Computed values

At the DFT-PBE level, hexagonal magnesium tin nitride (MgSnN₂) (P6̄m2, no. 187) (remark: doubtful) shows a density of states N(E) averaged over approximately EF ± 0.2 eV of 0.034 states/eV per atom. At the PBE+D3(BJ) level, hexagonal CuCoS₂ (P6̄m2, no. 187) shows a volumetric mass density of 4.910 g/cm^3, an average nearest-neighbour interatomic distance of 2.153 Å, a lattice constant a of 3.679 Å, a unit-cell edge length c of 16.15 Å and an avg. NN distance at the Co site (3 neighbors) of 2.192 Å. According to DFT-PBEsol, orthorhombic Ti₂NF₂Cl (Pmmm, no. 47) has a formation energy per atom of -2.36 eV/atom. According to DFT (LDA), rhombohedral TaTiW₅Mo (R3m, no. 160) has an atomic volume of 15.5 A^3/atom. At the SCAN level, β-molybdenum diboride (R3̄m, no. 166) (remark: doubtful: it includes the strain energy of another functional's geometry) shows a formation energy per atom of -0.40 eV/atom. Experimentally, MoB2 (phase not stated) has a formation enthalpy of -0.332 eV/atom (298 K). At the DFT (LDA) level, hexagonal MnBC (P6̄m2, no. 187) shows a net magnetic moment μ of 1.08 μB per atom. According to GFN1-xTB (tight binding), tetragonal Al₂GaAs₃ (I4̄m2, no. 119) (+1% biaxial strain in the (110) plane) (remark: without LO-TO splitting) has a highest-frequency Γ mode without LO–TO splitting of 349 cm^-1. At the rSCAN level, h-scandium nitride shows a theoretical minimum direct band gap of 1.543 eV. Measurements on ScN (rock-salt, Fm-3m) find a smallest direct gap of 2.1 eV. According to DFT-PBEsol, tetragonal Fe₂Co₃Ni₃ (P4mm, no. 99) (+3% biaxial strain in the (110) plane) has an atomic volume of 11.0 A^3/atom. According to DFT-PBEsol, VCoAg (Imm2) (+3% biaxial strain in the (001) plane) (remark: doubtful) has a density of states N(E) averaged over approximately EF ± 0.2 eV of 0.897 states/eV per atom and a mean carrier speed at the Fermi energy of 1.941 10⁵ m/s. According to DFT-r2SCAN, tetragonal ordered HfSn₀.₅Si₀.₂₅Ge₀.₂₅O₄ (P4̄m2, no. 115) (-1.6% uniaxial strain along [110]) has an energy relative to the unstrained structure of 1.159 meV/atom and a σ (uniaxial, tension positive) of -1.766 GPa. At the DFT-PBE level, Ge3Hf3N8 (R3) shows a volumetric mass density of 7.536 g/cm^3, an average nearest-neighbour interatomic distance of 1.909 Å, a lattice constant a of 10.12 Å, a unit-cell edge length c of 6.447 Å and an avg. NN distance at the Hf site (4 neighbors) of 2.036 Å. According to HSEsol, cubic La₃InO (Pm3̄m, no. 221) (on the lattice of Pr3InO) has a theoretical band gap of 0.00 eV. When unstrained La3InO (perovskite, Pm-3m) is measured, the band gap is 0 eV (a metal, no gap). At the DFT (LDA) level, rhombohedral Zr₃CN (R3c, no. 161) (+3.6% biaxial strain in the (0001) plane) shows an atomic volume of 15.1 A^3/atom. According to SevenNet-0 (machine-learned potential), cubic K₂PbCuCl₆ (Fm3̄m, no. 225) (remark: without LO-TO splitting) has a highest-frequency Γ mode without LO–TO splitting of 242 cm^-1. At the DFT-PBEsol level, InGa2N3 (I-4m2) (+2% biaxial strain in the (001) plane, other dimensions held) shows a lowest optical phonon frequency at Γ (imaginary shown as negative) of 124.8 cm^-1.